First-principles data

compound; system; theory; remark; net Ir deposition per ALD cycle at 200 °C [atoms/nm²]; net Ir deposition per ALD cycle at 300 °C [atoms/nm²]; net Ir deposition per ALD cycle at 400 °C [atoms/nm²]
thermal ALD cycle IrH(CO)₄/purge/NH₃/purge/H₂/purge for Ir growth on Ir(111); doses: 10 Pa for 2 s then 100 Pa for 10 s then 100 Pa for 10 s, with 5 s purges; a mean-field microkinetic model on r2SCAN+rVV10//rev-vdW-DF2 (worse than guessing on published processes); "this model missed its lab check; the model has no sink for the precursor's carbon, so any that stays limits growth; unlimited, CVD-like growth from an endless supply of gas, with solid C favoured"; 310; 34000; 120000